AgZn$_{2}$AlSe$_{4}$ (silver zinc aluminum selenide) (I-42m, No. 121); PET-OMAD-S (machine-learned potential); ΔH$_{f}$ -0.62 eV per atom